Sn4Sr4O11 (P1, #1), interstitial Na atom / the study of a defect (r2SCAN, against HSE06's band edges) / defect's formation energy in mid-gap, under the growth that favours it: 2.91 eV / interstitial's formation energy in mid-gap, from its element: 1.87 eV